- TlNdSe2 (R-3m): r2SCAN + SOC thermopower S (undoped, T = 900 K) 290 uV/K
- CaLa2Te4 (I-42d): r2SCAN + SOC intrinsic carrier concentration ni at T = 600 K 2e+14 cm^-3, intrinsic carrier concentration ni at T = 900 K 3.9e+16 cm^-3
- β-PtO2 (Pnnm): r²SCAN electronic part of the relative permittivity (εel) 13.7, vibrational part of the static dielectric constant 1.35, n 3.70, birefringence δ 0.121, sub-bandgap reflectance 0.330, optical polarizability 6.21 Å³ per formula unit
- YCuS2 (Pnma), p-type carriers: r2SCAN + SOC 900 K Seebeck coefficient when doped to 1e+18 carriers per cubic centimeter 761 uV/K, 900 K Seebeck coefficient when doped to 1e+19 carriers per cubic centimeter 563 uV/K, 900 K Seebeck coefficient when doped to 1e+20 carriers per cubic centimeter 367 uV/K, 900 K Seebeck coefficient when doped to 1e+21 carriers per cubic centimeter 185 uV/K
- Ba2Sc2O5 (Pbam): r²SCAN vibrational Helmholtz free energy at 50 K 53 meV atom⁻¹, vibrational Helmholtz free energy at 100 K 51 meV atom⁻¹, vibrational Helmholtz free energy at 200 K 39 meV atom⁻¹, vibrational Helmholtz free energy at 298 K 19 meV atom⁻¹, vibrational Helmholtz free energy at 600 K -83 meV atom⁻¹, vibrational Helmholtz free energy at 1000 K -274 meV atom⁻¹
- ScWMoO6 (P-31c), temp. 300 K: r2SCAN+U frequency at 50% cumulative lattice thermal conductivity for 100 nm grains 80 1/cm, frequency at 90% cumulative lattice thermal conductivity for 100 nm grains 233 1/cm
- V3O5F (Pmn21): r2SCAN+U and HSE06 (remark: signs depend on the cell's orientation) piezoelectric strain constant d15 -2.5 pC/N, piezoelectric strain constant d24 9.5 pC/N, piezoelectric strain constant d31 1.4 pC/N, piezoelectric strain constant d32 -0.7 pC/N, piezoelectric strain constant d33 1.7 pC/N
- Zr2FePdSb2 (I-42d): r²SCAN vibrational Helmholtz free energy at 50 K 31 meV atom⁻¹, vibrational Helmholtz free energy at 100 K 28 meV atom⁻¹, vibrational Helmholtz free energy at 200 K 11 meV atom⁻¹, vibrational Helmholtz free energy at 298 K -18 meV atom⁻¹, vibrational Helmholtz free energy at 600 K -147 meV atom⁻¹, vibrational Helmholtz free energy at 1000 K -379 meV atom⁻¹
- CoMnAsO6 (C2/c): r2SCAN+U As rms displacement from equilibrium along a, ⟨u_a²⟩^(1/2), at 298 K 0.049 angstrom, r.m.s. amplitude of vibration of arsenic parallel to the b axis at 298 K 0.050 angstrom, 298 K rms displacement ⟨u_c²⟩^(1/2) of arsenic atoms 0.058 angstrom, O rms displacement from equilibrium along a, ⟨u_a²⟩^(1/2), at 298 K 0.064 angstrom, r.m.s. amplitude of vibration of oxygen parallel to the b axis at 298 K 0.064 angstrom, 298 K rms displacement ⟨u_c²⟩^(1/2) of oxygen atoms 0.068 angstrom
- Ga3AsTe2Se (Cm): r2SCAN + SOC (remark: The undoped crystal's own electrons and holes change the coefficient by 10 μV/K or more up to 10¹⁸ per cm³ at 900 K, and the second set's often at heavier doping and lower temperature too. Those values hang on the gap, and on giving electrons and holes the same relaxation time. r2SCAN usually makes a gap too narrow. HSE06 gives these bands a gap of 1.31 eV) thermopower S (undoped, T = 600 K) -454 uV/K, thermopower S (undoped, T = 900 K) -354 uV/K
- IrPTe (Pbca): r²SCAN electron Fröhlich coupling constant 0.162, e⁻ polaron binding energy 5.8 meV, electron-polaron mass m_pol 0.48 m_0, mean LO phonon frequency ωLO 35 meV
- Hf4CN3 (R-3m): r²SCAN rms atomic displacement of hafnium per Cartesian direction at 0 K 0.027 angstrom, rms atomic displacement of carbon per Cartesian direction at 0 K 0.049 angstrom, rms atomic displacement of nitrogen per Cartesian direction at 0 K 0.051 angstrom
- NiBi3 (Pnma): r2SCAN+rVV10 vibrational Helmholtz free energy at 50 K 14 meV atom⁻¹, vibrational Helmholtz free energy at 100 K 3 meV atom⁻¹, vibrational Helmholtz free energy at 200 K -33 meV atom⁻¹, vibrational Helmholtz free energy at 298 K -81 meV atom⁻¹, vibrational Helmholtz free energy at 600 K -272 meV atom⁻¹, vibrational Helmholtz free energy at 1000 K -586 meV atom⁻¹
- Ca3YTi4O12 (Pm): r2SCAN+U mean on-site interatomic force constant (IFC) for Ca 116 N/m, mean on-site interatomic force constant (IFC) for Y 180 N/m, mean on-site interatomic force constant (IFC) for Ti 288 N/m, mean on-site interatomic force constant (IFC) for O 163 N/m
- NaCd4P3 (R-3m): r²SCAN minimum Cd–P interatomic distance 2.55 angstrom, minimum Na–P interatomic distance 3.12 angstrom
- Mo2TeSe2S (P3m1): r2SCAN + SOC (remark: The undoped crystal's own electrons and holes change the coefficient by 10 μV/K or more up to 10²⁰ per cm³ at 300 K, up to 10²⁰ at 600 K and up to 10²¹ at 900 K, and the second set's often at heavier doping and lower temperature too. Those values hang on the overlap, and on giving electrons and holes the same relaxation time. r2SCAN can close a real gap. HSE06 gives these bands no gap) Seebeck tensor component Saa at room temperature without doping 24 uV/K, Seebeck tensor component Saa at 600 K without doping 12 uV/K, Seebeck tensor component Saa at 900 K without doping 2 uV/K